Computed values

[ωB97M-V//r²SCAN+rVV10] amorphous Si3N4 with 4.3 NH2 and 4.3 NH per nm², reaction Mo(CO)6 → Mo(CO)5* + CO at a full inhibitor layer of butylamine (bound by BuNH2 → C4H11N*; 1.7 per nm²), 1.16 nm² cell (remark: not checked against measurements; its edge-sharing tetrahedra may be unusually reactive; one patch of a glass that a learned potential made; the reference layer relaxed to a lower form; the slab has a lower form): transition-state energy (relative to the separated reactants) = 0.45 eV, activation barrier (from the adsorbed state) = 1.11 eV, shift of the transition-state energy by the inhibitor (inhibited less uninhibited surface, each at its best site) = -0.12 eV, reaction energy (from the separated reactants to the adsorbed products) = -0.41 eV, reaction energy (from the separated reactants to the separated products) = -0.15 eV